First-principles data

Formula, Space group, Case, Functional, Remark, Lowest optical phonon at the zone centre (negative if imaginary) [cm⁻¹]
niobium ruthenium nitride (NbRuN), "P4/nmm, No. 129", -, MACE-MPA-0 (machine-learned potential), -, 78.85
Ge4Te3Se, Pm-3m, -, DFT (PBEsol), -, -106.3
C8H8Br4, "P2_1/c, No. 14", at a pressure of 1.5 GPa, PET-OMat-S+D3(BJ) (machine-learned potential), -, 29.12
La4Ir3Cu intermetallic, "Pmm2, No. 25", -, PET-OMat-S (machine-learned potential), -, 32.85
Hf3Mn2Pd intermetallic, "P4/mmm, No. 123", -, SevenNet-0 (machine-learned potential), -, 46.51
BeZn5Se2Te4, "P3m1, No. 156", -, PET-MAD-S 1.6 (machine-learned potential), -, 29.89
Li2HgSiS2Se2, "Fmm2, No. 42", -, SevenNet-0+D3(BJ) (machine-learned potential), -, 35.13
RuNiPt6 intermetallic, "I4/mmm, No. 139", -, MACE-MPA-0 (machine-learned potential), -, 79.31
ruthenium palladium nickel silicide (RuPd2NiSi4), "Pm, No. 6", -, SevenNet-l3i5 (machine-learned potential), -, 78.18
LiZnSeH, "R-3m, No. 166", -, PET-OMAD-S (machine-learned potential), -, 50.29
BaFe2As4O14, C2/c, -, MACE-MPA-0 (machine-learned potential), not the ground state, 28.26
TaNi intermetallic, "Pnma, No. 62", -, HSE06 hybrid DFT, -, 74.99
sodium niobium oxide (NaNbO2), "P-6m2, No. 187", -, HISS+SOC, -, 140.7
uranium osmium carbide (U2OsC2), "I4/mmm, No. 139", +1.2% (001) biaxial strain, r2SCAN meta-GGA, doubtful, 94.44
CoAg6Cu5 intermetallic, "Immm, No. 71", -, PET-OMat-S (machine-learned potential), -, 65.63
palladium selenide (Pd6Se), "R-3m, No. 166", -, GFN1-xTB (tight binding), -, 53.49